AM05 run on Al₂MnWO₈(010) surface (space group Cmmm), 9.7 Å slab (remark: doubtful: it includes the strain energy of another functional's geometry) finished: specific surface energy = 0.5 J m⁻²
HSE06 run on YScIr(010) surface (space group Pnma), 12.7 Å slab (remark: doubtful: it includes the strain energy of another functional's geometry) finished: specific surface energy = 1.2 J m⁻²
MACE-MPA-0 (machine-learned potential) run on W₂Mo₈Cr(100) surface (space group C2/m), 7.6 Å slab finished: specific surface energy = 3.5 J m⁻²
HISS run on Zr₂N₂O(100) surface (space group I4/mmm), 6.0 Å slab (remark: doubtful: it includes the strain energy of another functional's geometry) finished: specific surface energy = 1.2 J m⁻²